## antiperovskite Mn3HgN (Pm-3m)
r2SCAN results
lead of the lowest order, collinear or not, over parallel spins: 66 meV per magnetic atom

## monoclinic Fe2Ga2GeN5 (No. 5)
r2SCAN results
lead of the lowest order, collinear or not, over parallel spins: 185 meV per magnetic atom

## monoclinic FeSbO4 (No. 8)
r2SCAN+U results
lead of the lowest order, collinear or not, over parallel spins: 75 meV per magnetic atom

## tetragonal GdNi2B2C (No. 139)
r2SCAN results
lead of the lowest order, collinear or not, over parallel spins: 0.0 meV per magnetic atom

## rhombohedral CrMoO3 (No. 161)
r2SCAN+U results
lead of the lowest order, collinear or not, over parallel spins: 87 meV per magnetic atom

## triclinic Li2Fe5S8 (No. 1)
r2SCAN results
lead of the lowest order, collinear or not, over parallel spins: 451 meV per magnetic atom

## tetragonal ZnGa4TcTe8 (No. 81)
r2SCAN+rVV10 results
lead of the lowest order, collinear or not, over parallel spins: 75 meV per magnetic atom

## cubic MnAs2 (No. 205)
r2SCAN results
lead of the lowest order, collinear or not, over parallel spins: 0.0 meV per magnetic atom

## 1T-VCl2
r2SCAN+U+rVV10 results
lead of the lowest order, collinear or not, over parallel spins: 33 meV per magnetic atom

## monoclinic Cs2Cr3S4 (No. 8)
r2SCAN+rVV10 results
lead of the lowest order, collinear or not, over parallel spins: 191 meV per magnetic atom